Simulation summary

r²SCAN+rVV10 gives a surface Ru atom (bonded to 9 Ru, and to C of the adsorbate; 0.1 Å above the adsorbate-free surface's top heavy atom) beside intact adsorbed Co(CO)3(NO) on bare Ru(0001) (coverage 0.99 per nm²) (remark: partly dissociated, with a bond stretched by over 18%) a minimum Ru–Ru bond length of 2.63 angstrom, a largest bond length d(Ru–Ru) of 2.76 angstrom and a d(Ru–C_ads) of 2.10 angstrom.